First-principles data

At the DFT-PBEsol level, Cu diffusion along the coincidence interface of Ru(0001) with bcc Ta(110) (matched at 6:5 surface cells, rotated by 19.5°, Ta strained by 0.2% and -1.8%) (remark: the same calculation in r2SCAN missed its lab check; an idealized interface; metastable, as the host can rebuild around the defect) shows a substitutional copper–ruthenium vacancy pair energy relative to the most stable copper state there of 1.96 eV and an energy of the Cu interstitial/interstitialcy relative to the lowest-energy Cu configuration there of 2.71 eV.